Simulation summary

With transition-state theory on rev-vdW-DF2//r²SCAN+rVV10 (no better than guessing on published processes), we obtain for the initial uptake of tetrakis(dimethylamido)titanium after the inhibitor aniline (100 Pa; a full layer wherever it stays) on pair of bare Ru(0001) and, as its reference, amorphous SiO2 with 4.1 OH/nm² (P_prec = 10 Pa) (remark: this method missed its lab check on sticking probabilities; first steps on ideal surfaces, not a film's selectivity; one patch of a glass that a learned potential made; the slab has a lower form; this approach missed its lab check on selectivity; uptake on Ru(0001) may be too high; uptake on SiO2 may be too high) a base-10 logarithm of the uptake rate on Ru(0001) relative to SiO2 at 150 °C of -7.1, a base-10 logarithm of the uptake rate on Ru(0001) relative to SiO2 at 250 °C of -7.4 and a base-10 logarithm of the uptake rate on Ru(0001) relative to SiO2 at 350 °C of -6.4.
Calculations on cyclo[C(CHCH2)CHCHCHCHCH]* → cyclo[C(CHCH)CHCHCHCHCH]* + H* on Ru(0001) with rev-vdW-DF2 (remark: this method missed its lab check) yield an intrinsic activation energy of the surface step, from the adsorbed reactant of 0.50 eV and a transition-state energy referenced to the vapor-phase reactant of -3.25 eV.
With optB88-vdW//rev-vdW-DF2, we obtain for the reaction SiI2N(CH3)2* → N(CH3)2* + SiI2* on Si-terminated tetragonal MoSi2(112) (remark: the same calculation in rev-vdW-DF2 missed its lab check) an intrinsic activation energy of the surface step, from the adsorbed reactant of 0.19 eV.
Calculations on the gas-phase ion-pair formation e⁻ + MnF → Mn⁺ + F⁻ + e⁻ with B2GP-PLYP-D3(BJ)//ωB97X-D3(BJ) (remark: not checked against measurements) yield a thermochemical threshold Eth(0 K) of 8.51 eV.
Calculations on Al(CH3)2Cl2 adsorbed on Al/Sc-terminated Al3Sc(111) with rev-vdW-DF2 (remark: some starts fell apart, so it may be short-lived) yield a net charge of the adsorbed species by Bader analysis of -0.82 e, a ΔΦ_ads at an area of 1.16 nm² per adsorbate of 0.13 eV and a highest unscaled harmonic adsorbate frequency ω_max of 3010 1/cm.
Calculations on the aluminum–vacancy pair moving on the zinc sublattice in wurtzite ZnO (path: the lowest for long-range travel within one plane, charge -1) with DFT-r2SCAN (remark: a rival form or path lies close; not checked against measurements) yield a lowest principal component of the activation elastic dipole tensor, transition state minus the orientation average of the ground state (positive if the crystal expands) of -10.3 eV, a second-largest eigenvalue of the migration dipole tensor P_sad − ⟨Pgs⟩, ground state averaged over its orientations, positive sign for dilation of -3.2 eV and a ΔP_max, largest principal elastic dipole of the transition state after subtracting the orientation-averaged ground-state dipole (positive for dilatation of the crystal) of -0.3 eV.
With LAK on r²SCAN geometries, we obtain for a Ga atom (bonded to 4 O; 2.48 Å from the defect) at an O vacancy holding one H (charge +1; as H on metal; the missing O was bonded to 3 Ga; nearest metals Ga at 2.0 Å, Ga at 2.4 Å, Ga at 2.5 Å, Ga at 3.1 Å and Zn at 3.5 Å) in amorphous Ga-Zn oxide (Ga:Zn = 5:1) (remark: such values missed their lab check; a learned potential made the glass) a ⁷¹Ga C_Q of -26.9 MHz.
With HSE06-D3(BJ)//r²SCAN+rVV10, we obtain for the reaction GeH4(g) → GeH3* + H* (dissociative adsorption) at neighbouring atoms of two dimers in one row (bare Si and bare Si) on otherwise H-covered Si(001)-2×1 (2.36 nm² cell) (remark: not checked against measurements) an adsorption energy before reaction (negative if bound) of -0.23 eV and an energy of the product relative to the separated reactants of -2.74 eV.
With transition-state theory on RPBE//r²SCAN+rVV10, we obtain for the etch step *CuCl + *Cl → CuCl2(g) (the Cu is an adatom, and takes Cl from the terrace) on Cu(111) with 4.6×10¹⁴ Cl/cm² on its terrace (cell area 0.88 nm²) (remark: not checked against measurements; the products lie above the transition state) a log10 k for crossing the barrier at 25 °C (k in s⁻¹) of 10.5, a log10 k for crossing the barrier at 250 °C (k in s⁻¹) of 11.5 and a log10 k for crossing the barrier at 600 °C (k in s⁻¹) of 12.0.
Calculations on the reaction [Zn(H2O)6]²⁺ + NO2⁻ ⇌ [Zn(NO2)(H2O)4]⁺ + 2 H2O in aqueous solution (ligand, in any protonation state: nitrite) with LC-ωPBE-D3(BJ)/SMD//B3LYP-D4 with no outer waters (remark: the same calculation in ωB97M-V/SMD missed its lab check; the method's mean absolute error on like measurements is 8.8 log units) yield a log₁₀ K_bind (25 °C) of 4.9.
Calculations on Rh7B3 (P63mc, no. 186) (r2SCAN lattice parameters and atomic positions) with r²SCAN + spin-orbit coupling + Boltzmann transport with a constant mean free path (remark: the same calculation in r2SCAN missed its lab check) yield an apparent Hall density at T = 295 K based on the magnitude of the average RH of 6.06 ×10²² cm⁻³ and a 295 K Hall mobility per nm of MFP of 0.654 cm²/(V s).
Calculations on the reaction ZrHCl3(g) → ZrHCl2(g) + Cl(g) with PBE0-D3(BJ)//ωB97X-D3(BJ) (remark: not checked against measurements) yield a BDE(0 K) of 5.06 eV.
With ωB97M-V//ωB97X-D3(BJ), we obtain for the gas-phase dissociation Ta(OEt)3⁺ → Ta(OEt)2 + OEt⁺ (rearranged) (remark: not checked against measurements; a ground state's spin is unsure) an energy of dissociation at 0 K of 5.37 eV.
Calculations on Rh self-diffusion along the coincidence interface of Rh(111) with N-terminated wurtzite AlN(000-1) (4:3 coincidence cell, rotation angle 30°, AlN strained by -0.1% and -0.1%) with RPBE (remark: the same calculation in r2SCAN missed its lab check; an idealized interface; may depend on the cell's width) yield a vacancy formation energy of Rh of 0.36 eV and a formation energy of the Rh self-interstitial atom (SIA) of 4.19 eV.
Calculations on the reaction O-H* + InCl3 → O-InCl2* + HCl (first ligand exchange) on α-cristobalite SiO2(101) with 4.9 single silanols per nm² (1.63 nm² cell) with rev-vdW-DF2//r²SCAN+rVV10 (remark: not checked against measurements) yield a reactant adsorption energy (negative if bound) of -1.15 eV, a reaction energy from separated reactants to separated products of -0.12 eV, a reaction energy from separated reactants to separated products at the most favorable site found of -0.25 eV, an energy of reaction with all products still adsorbed, relative to the isolated reactants of -0.56 eV and a desorption energy E_des of the gaseous product of 0.44 eV.
With r²SCAN on r²SCAN+rVV10 geometries, we obtain for an isolated TiO2(100) slab of 8 cation layers cleaved from bulk anatase (I41/amd) ((2×1) surface cell of 72 Å², 7 H2O adsorbed per side) (remark: not checked against measurements; these methods wrongly put other TiO2 phases below rutile) an E_rel (refs. bulk P42/mnm rutile and free H2O, 0 K) of -197.0 meV per cation and an energy of the parent bulk crystal relative to bulk rutile (P42/mnm) of -42.5 meV per cation.